compound & symmetry & system & method & remark & result & experiment \\
\hline
perovskite rubidium cobalt fluoride & - & - & DFT-PBEsol & doubtful & N(E) within ~0.4 eV of E$_{F}$ 0.770 states/eV per atom; maximum spin magnetic moment on a single atom 2.457 μ_B & RbCoF3 (phase not stated): ordered moment 3 μB (for Co, 4.2 K) \\
MoTi3Nb2N6 & P4/mmm & on the lattice of HfTi3Nb2N6 & DFT (r2SCAN) & - & N(E) within ~0.4 eV of E$_{F}$ 0.522 states/eV per atom & - \\